Simulation summary

[ωB97M-V/SMD//B3LYP-D4] intermediate in the aqueous cleavage of the Si-Cl bond of Si(SiH3)3-Cl (a cluster model of silicon after a halogen's etch) by OH⁻, 4 further explicit waters, etchant at 1 mol/L, associative path; at this point: adduct: Si(central)–Cl(leaving) Wiberg index = 0.26, central Si atomic charge (IAO) = 0.37 e, IAO-derived partial atomic charge on the Cl being displaced = -0.70 e, WBI(Si–O, new bond) = 0.49